Simulation summary

Within DFT-PBEsol, the band of the C-C stretch of CH3 bonded to C (mixed with the symmetric N-C stretch of CH2 bonded to C and N; rock of CH3 bonded to C; the higher in wavenumber of 2 such; 5 modes per cell) at the reacting site after the step O-H* + Hf(NEt2)4 → O-Hf(NEt2)3* + HNEt2 on α-cristobalite SiO2(101) with 4.9 single silanols per nm² (1.6 nm² cell) (remark: not checked against measurements; the product may have lower forms) is found to have an infrared intensity (per cell, field normal to the surface) of 93 km/mol.

Within DFT-PBEsol, the band of the Hf-N stretch of N bonded to two C and Hf (mixed with the symmetric Hf-C stretch of CH bonded to two C and Hf; the lower in wavenumber of 2 such; one mode per cell) at the reacting site after the step HfCp(NMe2)3 → Hf(C5H5)(NMe2)2* + NMe2* on p(2×2) buckled-dimer reconstruction of clean Si(100) (A_cell = 1.2 nm²) (remark: not checked against measurements; the product may have lower forms) is found to have an infrared intensity (per cell, field normal to the surface) of 0.1 km/mol.